With RPBE ΔSCF on r²SCAN+rVV10 geometries, we obtain for a surface Co atom (bonded to 9 Co, and to S of the adsorbate; 0.1 Å above the adsorbate-free surface's top heavy atom; one of 2 alike) beside reacted MeSH (split into CH3S (on Co) and H (on Co)) on bare Co(0001) (coverage 1.19 per nm²) (remark: its lab check passed, but had no case like this; other products may be lower; about the mean of a spin-split line) a Co 2p3/2 relative binding energy (substrate line set to zero) of -0.13 eV.
Calculations on a surface Co atom (bonded to 7 Si, and to O of the adsorbate; 0.7 Å below the adsorbate-free surface's top heavy atom) beside intact adsorbed HCHO on CoSi2(111) without adsorbates, its outer trilayer consisting of one Co plane between two Si planes (adsorption density 0.91 nm⁻²) with PBEsol ΔSCF on r²SCAN+rVV10 geometries (remark: its lab check passed, but had no case like this) yield a Co 2p3/2 relative binding energy (substrate line set to zero) of -0.37 eV.